With r2SCAN+SOC, we obtain for hafnium tantalum tungsten oxide (HfTa2WO10) (space group P4mm) (+5.4% shear, axes [110] and [001]) a strain energy per atom of 2.770 meV atom⁻¹ and a tangential stress of 1.297 GPa.
Calculations on alpha-GeTe (space group R3m) (+3% uniaxial strain along [11-20], other dimensions held) with DFT (PBEsol) yield a strain energy per atom of 7.336 meV atom⁻¹ and a longitudinal stress in uniaxial tension (+) or compression (−) of 2.884 GPa.
Calculations on rock-salt VC (space group Fm-3m) (+3.38% shear strain between [110] and [001]) with PET-OMat-S (machine-learned potential) yield a strain energy per atom of 6.382 meV atom⁻¹ and a tangential stress of 6.808 GPa.
Calculations on ordered Cd0.5Mg0.5S (space group Pmn21) (-1.2% strain applied along the [001] axis) with DFT (PBEsol) yield a strain energy per atom of 0.284 meV atom⁻¹ and a longitudinal stress in uniaxial tension (+) or compression (−) of -0.315 GPa.
With DFT (r2SCAN), we obtain for rubidium indium thallium selenide (RbIn2TlSe4) (space group P-6m2) ((10-10) biaxial strain, ε = -2%) a strain energy per atom of 5.303 meV atom⁻¹ and an average in-plane stress (tensile positive) of -1.546 GPa.
With vdW-DF-cx, we obtain for ordered Mg0.75Hg0.25S (space group P-43m) ((110) biaxial strain, ε = +2%) a strain energy per atom of 5.213 meV atom⁻¹ and an average in-plane stress (tensile positive) of 1.756 GPa.
With r2SCAN+D3(BJ)-ATM, we obtain for alpha-PbO2-type GeO2 (+3% shear, axes [010] and [100]) a strain energy per atom of 4.601 meV atom⁻¹ and a tangential stress of 5.395 GPa.
With r2SCAN+D4, we obtain for ordered BiSeI0.5Br0.5 (space group Pm) (+2.4% strain applied along the [001] axis) a strain energy per atom of 1.858 meV atom⁻¹ and a longitudinal stress in uniaxial tension (+) or compression (−) of 0.733 GPa.
With SevenNet-l3i5 (machine-learned potential), we obtain for rhombohedral KNbO3 (space group R3m) (+1.5% shear strain between [11-20] and [1-100]) a strain energy per atom of 0.532 meV atom⁻¹ and a tangential stress of 0.835 GPa.
With DFT (PBEsol), we obtain for MgSiO3 ilmenite (+1.5% strain applied along the [1-100] axis) a strain energy per atom of 2.188 meV atom⁻¹ and a longitudinal stress in uniaxial tension (+) or compression (−) of 5.262 GPa.
Calculations on copper silicide (Cu7Si) (space group Fm-3m) (+0.5% strain applied along the [110] axis) with GFN1-xTB (tight binding) yield a strain energy per atom of 0.059 meV atom⁻¹ and a longitudinal stress in uniaxial tension (+) or compression (−) of 0.296 GPa.
Calculations on CaScCu2Pb2 (space group P-3m1) (+0.5% biaxial strain in the (0001) plane) with DFT (r2SCAN) (remark: doubtful) yield a strain energy per atom of 0.743 meV atom⁻¹.
Calculations on PtN2O2 (space group R-3m) (+4.5% biaxial strain in (0001), no Poisson relaxation) with rev-vdW-DF2 yield a strain energy per atom of 37.33 meV atom⁻¹ and an average in-plane stress (tensile positive) of 9.294 GPa.
Calculations on As2Se3 (space group P-3m1) ((0001) biaxial strain, ε = +1.6%) with rVV10 yield a strain energy per atom of 4.105 meV atom⁻¹ and an average in-plane stress (tensile positive) of 1.630 GPa.
With GFN1-xTB (tight binding), we obtain for ordered Si0.5Ge0.5 (space group P-6m2) (+3.6% shear, axes [0001] and [11-20]) a strain energy per atom of 2.939 meV atom⁻¹ and a tangential stress of 1.127 GPa.
With PET-OMAD-S+D3(BJ) (machine-learned potential), we obtain for ordered BeS0.5Se0.5 (space group P-4m2) (+2% biaxial strain in (100), no Poisson relaxation) a strain energy per atom of 7.933 meV atom⁻¹ and an average in-plane stress (tensile positive) of 4.066 GPa.
With r2SCAN-L, we obtain for Hf2GeN (space group P63/mmc) ((0001) biaxial strain, ε = +2.4%) (remark: doubtful) a strain energy per atom of 10.35 meV atom⁻¹.
With rigid-ion Morse (force field), we obtain for calcium zinc oxide (Ca4ZnO5) (space group I4) (+1.8% shear, axes [001] and [110]) a strain energy per atom of 0.656 meV atom⁻¹ and a tangential stress of 0.910 GPa.
With DFT (PBEsol), we obtain for ordered Hg0.6Zn0.4Te (space group I-4m2) (+2.4% strain applied along the [001] axis) a strain energy per atom of 1.686 meV atom⁻¹ and a longitudinal stress in uniaxial tension (+) or compression (−) of 0.731 GPa.
Calculations on 9R-BaRuO3 (space group R-3m) (-3.6% strain along [11-20], no Poisson relaxation) with DFT (PBEsol) yield a strain energy per atom of 11.37 meV atom⁻¹ and a longitudinal stress in uniaxial tension (+) or compression (−) of -7.878 GPa.
Calculations on calcium cadmium oxide (Ca3CdO4) (space group Pmmm) ((001) biaxial strain, ε = -1%) with r2SCAN+D3(BJ)-ATM yield a strain energy per atom of 2.159 meV atom⁻¹ and an average in-plane stress (tensile positive) of -2.606 GPa.
Calculations on cesium lanthanum telluride (CsLaTe2) (space group R3m) (-1.2% strain applied along the [11-20] axis) with DFT (r2SCAN) yield a strain energy per atom of 0.674 meV atom⁻¹ and a longitudinal stress in uniaxial tension (+) or compression (−) of -0.412 GPa.
With PET-OMat-S (machine-learned potential), we obtain for Ga3NPSb (space group P3m1) (+1.5% shear, axes [0001] and [11-20]) a strain energy per atom of 0.401 meV atom⁻¹ and a tangential stress of 0.413 GPa.
With DFT (PBEsol), we obtain for tantalum oxide (Ta2O5) (space group Cmmm) (+1.5% shear, axes [001] and [100]) a strain energy per atom of 0.610 meV atom⁻¹ and a tangential stress of 0.937 GPa.
Calculations on ordered Cd0.4Hg0.4Zn0.2Se (space group Cm) ((001) biaxial strain, ε = -1.5%) with Stillinger-Weber (force field) yield a strain energy per atom of 3.497 meV atom⁻¹ and an average in-plane stress (tensile positive) of -1.409 GPa.
Calculations on barium zinc oxide (BaZnO2) (space group Cmcm) ((001) biaxial strain, ε = -1.5%) with PET-OMAD-S (machine-learned potential) yield a strain energy per atom of 4.961 meV atom⁻¹ and an average in-plane stress (tensile positive) of -3.544 GPa.
Calculations on BeZnSeTe (space group Pmm2) (+3.6% strain along [001], no Poisson relaxation) with DFT (PBEsol) yield a strain energy per atom of 7.973 meV atom⁻¹ and a longitudinal stress in uniaxial tension (+) or compression (−) of 3.251 GPa.
Calculations on MnPd2Pb intermetallic (space group Fm-3m) (+2.4% biaxial strain in (001), no Poisson relaxation) with PET-OMat-S (machine-learned potential) yield a strain energy per atom of 12.39 meV atom⁻¹ and an average in-plane stress (tensile positive) of 4.450 GPa.
With DFT (r2SCAN), we obtain for ordered In0.25Ga0.25Al0.5P (space group P-42m) (+0.8% strain applied along the [001] axis) a strain energy per atom of 0.360 meV atom⁻¹ and a longitudinal stress in uniaxial tension (+) or compression (−) of 0.694 GPa.
Calculations on InSiS3 (space group P-31m) (-0.5% biaxial strain in the (0001) plane) with PET-MAD-S 1.6+D3(BJ) (machine-learned potential) yield a strain energy per atom of 0.527 meV atom⁻¹ and an average in-plane stress (tensile positive) of -0.791 GPa.
With DFT (PBEsol), we obtain for InGaBP3 (space group P63mc) (-2% biaxial strain in the (0001) plane) a strain energy per atom of 7.983 meV atom⁻¹ and an average in-plane stress (tensile positive) of -3.496 GPa.
Calculations on orthorhombic CsPbBr3 (space group Pnma) (+1.2% strain applied along the [100] axis) with DFT (LDA) yield a strain energy per atom of 0.274 meV atom⁻¹ and a longitudinal stress in uniaxial tension (+) or compression (−) of 0.211 GPa.